Computed values

crystal  case  theory  remark  shortest oxygen–hydrogen distance, from the molecule to the surface [Å]  adsorbate net charge from Bader analysis [e]
OH-terminated amorphous Al<sub>2</sub>O<sub>3</sub> (7.2 OH nm⁻²)  bis(acetylacetonato)dicarbonylruthenium adsorbed, A = 2.22 nm² per cell  r²SCAN+rVV10  one patch of a glass that a learned potential made; the slab has a lower form  1.77  0.00